{"compound": "ScCoZn", "space_group": "P31m", "system": "neutral interstitial H (H_i), 27-atom host supercell, chemical potentials taken from the elemental phases", "method": "r²SCAN", "formation energy [eV]": -0.6}
{"compound": "HfV6P4", "space_group": "P-6m2", "system": "neutral vanadium vacancy (Vac_V) (11-fold site), 33-atom host supercell, chemical potentials taken from the elemental phases", "method": "GGA-PBEsol", "formation energy [eV]": 2.7}
{"compound": "PbHgZn2Te4", "space_group": "Pmm2", "system": "neutral Te vacancy (VTe) (next to 2 Hg and 2 Zn), 32-atom host supercell, chemical potentials taken from the elemental phases", "method": "LDA", "remark": "doubtful: it includes the strain energy of another functional's geometry", "formation energy [eV]": 2.2}
{"compound": "Sc5In3N8", "space_group": "Fmm2", "system": "neutral Sc vacancy (VSc) (site 4 of 4), 32-atom host supercell, chemical potentials taken from the elemental phases", "method": "HSE06", "remark": "doubtful: it includes the strain energy of another functional's geometry", "formation energy [eV]": 10.9}
{"compound": "In6AlAs5Sb2", "space_group": "P1", "system": "neutral As vacancy (VAs) (site 5 of 5), 28-atom host supercell, chemical potentials taken from the elemental phases", "method": "GGA-PBEsol", "formation energy [eV]": 2.1}
{"compound": "ScIn6AlN8", "space_group": "C2/m", "system": "neutral In vacancy (VIn) (site 2 of 3), 32-atom host supercell, chemical potentials taken from the elemental phases", "method": "r²SCAN", "formation energy [eV]": 4.7}
{"compound": "Y8GeP3S4", "space_group": "R-3m", "system": "neutral P vacancy (VP), 32-atom host supercell, chemical potentials taken from the elemental phases", "method": "r²SCAN", "formation energy [eV]": 4.4}
{"compound": "La3Rh9B2Ge", "space_group": "P-3m1", "system": "neutral La vacancy (VLa) (site 2 of 2), 30-atom host supercell, chemical potentials taken from the elemental phases", "method": "HSE06", "remark": "doubtful: it includes the strain energy of another functional's geometry", "formation energy [eV]": 7.5}
{"compound": "In2Al3PSb4", "space_group": "Imm2", "system": "neutral antisite P on the Sb sublattice (PSb) (site 1 of 4), 50-atom host supercell, chemical potentials taken from the elemental phases", "method": "r2SCAN+D4", "remark": "doubtful: it includes the strain energy of another functional's geometry", "formation energy [eV]": -0.3}
{"compound": "Au2Ag", "space_group": "I4/mmm", "system": "neutral interstitial O (O_i), in the silver-rich limit, using a cell of 27 atoms", "method": "HSE06", "remark": "doubtful: it includes the strain energy of another functional's geometry", "formation energy [eV]": 1.4}
{"compound": "V2CoGa", "space_group": "P4/mmm", "system": "neutral Ga vacancy, 32-atom cell, from the pure elements", "method": "r²SCAN", "formation energy [eV]": 3.2}
{"compound": "Sc3CuO", "space_group": "Cmcm", "system": "neutral Cu vacancy (VCu), 30-atom host supercell, chemical potentials taken from the elemental phases", "method": "MACE-MPA-0 (machine-learned potential)", "formation energy [eV]": 1.1}
{"compound": "MgZnGa2Al2O8", "space_group": "Imm2", "system": "neutral antisite Mg on the Ga sublattice (MgGa), 28-atom host supercell, chemical potentials taken from the elemental phases", "method": "HSE06", "remark": "doubtful: it includes the strain energy of another functional's geometry", "formation energy [eV]": 1.4}
{"compound": "SrPdSn3", "space_group": "I4mm", "system": "neutral antisite Sn on the Pd sublattice (SnPd), 25-atom host supercell, chemical potentials taken from the elemental phases", "method": "PET-OMAD-S (machine-learned potential)", "formation energy [eV]": 2.2}
{"compound": "TiPd12Sn3", "space_group": "P4/mmm", "system": "neutral antisite Pd on the Sn sublattice (PdSn) (site 2 of 2), 32-atom host supercell, chemical potentials taken from the elemental phases", "method": "LDA", "remark": "doubtful: it includes the strain energy of another functional's geometry", "formation energy [eV]": 2.4}
{"compound": "CdHg3Te4", "space_group": "I-42m", "system": "neutral Hg vacancy (site 1 of 2), 32-atom cell, from the pure elements", "method": "PET-MAD-S 1.6 (machine-learned potential)", "formation energy [eV]": 1.5}